Simulation summary

At the r²SCAN+rVV10 level, K4U3S10 (I4mm, tetragonal) shows a plasma energy of 0.36 eV, a root-mean-square Fermi velocity of 0.64 ×10⁵ m/s, a ρλ of 413 ×10⁻¹⁶ Ω m², a minimum plasma frequency of 0.00 eV, a highest plasma frequency ω_p in any direction of 0.45 eV and a product of resistivity and electron mean free path along the most favourable axis of 275 ×10⁻¹⁶ Ω m².

At the r2SCAN level, Mg2RhGa8 (P4/mmm) shows a plasma energy of 6.79 eV, a root-mean-square Fermi velocity of 9.54 ×10⁵ m/s, a ρλ of 10.7 ×10⁻¹⁶ Ω m², a minimum plasma frequency of 5.85 eV, a highest plasma frequency ω_p in any direction of 7.22 eV and a product of resistivity and electron mean free path along the most favourable axis of 9.80 ×10⁻¹⁶ Ω m².

According to r2SCAN, FeAuAl2 (P4/mmm) has a plasma energy of 4.97 eV, a root-mean-square Fermi velocity of 7.36 ×10⁵ m/s, a ρλ of 15.7 ×10⁻¹⁶ Ω m², a minimum plasma frequency of 3.85 eV, a highest plasma frequency ω_p in any direction of 5.44 eV and a product of resistivity and electron mean free path along the most favourable axis of 13.4 ×10⁻¹⁶ Ω m².

At the r2SCAN level, Co2Ni8Pd (C2/m, monoclinic) shows a plasma energy of 5.52 eV, a root-mean-square Fermi velocity of 3.63 ×10⁵ m/s, a ρλ of 8.42 ×10⁻¹⁶ Ω m², a minimum plasma frequency of 5.27 eV, a highest plasma frequency ω_p in any direction of 5.86 eV and a product of resistivity and electron mean free path along the most favourable axis of 7.84 ×10⁻¹⁶ Ω m².

According to r2SCAN, Cu2AuZn5 (Fmmm, orthorhombic) has a plasma energy of 8.51 eV, a root-mean-square Fermi velocity of 13.0 ×10⁵ m/s, a ρλ of 9.15 ×10⁻¹⁶ Ω m², a minimum plasma frequency of 8.26 eV, a highest plasma frequency ω_p in any direction of 8.70 eV and a product of resistivity and electron mean free path along the most favourable axis of 9.05 ×10⁻¹⁶ Ω m².

According to r2SCAN, Mg15Si (P-6m2, hexagonal) has a plasma energy of 4.94 eV, a root-mean-square Fermi velocity of 7.28 ×10⁵ m/s, a ρλ of 15.5 ×10⁻¹⁶ Ω m², a minimum plasma frequency of 4.91 eV, a highest plasma frequency ω_p in any direction of 4.95 eV and a product of resistivity and electron mean free path along the most favourable axis of 15.5 ×10⁻¹⁶ Ω m².

At the r2SCAN level, TiW2 (I4/mmm, tetragonal) shows a plasma energy of 6.05 eV, a root-mean-square Fermi velocity of 4.81 ×10⁵ m/s, a ρλ of 7.09 ×10⁻¹⁶ Ω m², a minimum plasma frequency of 4.20 eV, a highest plasma frequency ω_p in any direction of 6.78 eV and a product of resistivity and electron mean free path along the most favourable axis of 5.71 ×10⁻¹⁶ Ω m².

According to r2SCAN, NiAs-type zirconium monotelluride has a plasma energy of 2.76 eV, a root-mean-square Fermi velocity of 4.26 ×10⁵ m/s, a ρλ of 32.2 ×10⁻¹⁶ Ω m², a minimum plasma frequency of 2.74 eV, a highest plasma frequency ω_p in any direction of 2.80 eV and a product of resistivity and electron mean free path along the most favourable axis of 32.1 ×10⁻¹⁶ Ω m².

At the r2SCAN level, V2Ni3Ru (Cmmm) shows a plasma energy of 3.23 eV, a root-mean-square Fermi velocity of 2.24 ×10⁵ m/s, a ρλ of 12.5 ×10⁻¹⁶ Ω m², a minimum plasma frequency of 2.63 eV, a highest plasma frequency ω_p in any direction of 3.72 eV and a product of resistivity and electron mean free path along the most favourable axis of 9.48 ×10⁻¹⁶ Ω m².

According to r2SCAN, Ca4PtAg3 (Pm) has a plasma energy of 4.01 eV, a root-mean-square Fermi velocity of 5.90 ×10⁵ m/s, a ρλ of 19.4 ×10⁻¹⁶ Ω m², a minimum plasma frequency of 3.57 eV, a highest plasma frequency ω_p in any direction of 4.46 eV and a product of resistivity and electron mean free path along the most favourable axis of 16.1 ×10⁻¹⁶ Ω m².

According to r2SCAN, SrGaSn2 (C2/c) has a plasma energy of 3.45 eV, a root-mean-square Fermi velocity of 5.36 ×10⁵ m/s, a ρλ of 23.6 ×10⁻¹⁶ Ω m², a minimum plasma frequency of 3.08 eV, a highest plasma frequency ω_p in any direction of 3.90 eV and a product of resistivity and electron mean free path along the most favourable axis of 18.8 ×10⁻¹⁶ Ω m².

According to r2SCAN, MgRuRhSb (F-43m, cubic) has a plasma energy of 3.48 eV, a root-mean-square Fermi velocity of 4.09 ×10⁵ m/s and a ρλ of 21.9 ×10⁻¹⁶ Ω m².